Calculated properties

## free-standing (-111) slab of monoclinic (P21/c) Hf0.5Zr0.5O2 with 6 cation layers, Hf and Zr in alternate planes, bare, doped with 1 Sr for Hf and 1 O vacancy per 44 Å² cell, dopants in the second cation layer
one-shot HSE06 on r2SCAN+rVV10 orbitals and geometries results
remark: not checked against measurements; includes a move of the O vacancy to the surface
doping reaction energy (reactant: rock-salt SrO, by-product: monoclinic HfO2): 0.867 eV per Sr